CsLiFeS2 [C2/m, monoclinic] was studied in r²SCAN, where its max. atomic moment equals 3.17 μB, its net magnetization equals 0.00 T and its lowest energy among non-FM spin configurations, referenced to FM equals -21 meV per magnetic atom.

Within HSE, cubic vacancy-ordered double perovskite rubidium hexaiodostannate is found to have a calculated minimum direct band gap of 0.68 eV.

Bi2B2O3Te3 [P-1] was studied in r²SCAN+rVV10, where its volume equals 23 A^3/atom.

Within r²SCAN, LiNb2O4 [P-3m1, trigonal] is found to have an E_f of -2.5 eV atom⁻¹.